Computed values

r2SCAN on HSE06 geometries gives the F–vacancy complex (F_N–V_Ga) in wurtzite GaN [P6_3mc, no. 186] (charge +1, spin 1, about Cs symmetry, nucleus: Ga with 4 N at 1.93 to 1.94 Å, 1.93 Å from the atom with the most spin, mean of 2 alike) (remark: the ground state is unsure; the isotropic part lacks core polarization; in a test radical the isotropic part was over 25% off the all-electron value) an isotropic hyperfine parameter a(⁶⁹Ga) of -50.0 MHz and a Ga-69 dipolar hyperfine constant A_dip (A∥ = A_iso + 2A_dip) of 1.92 MHz.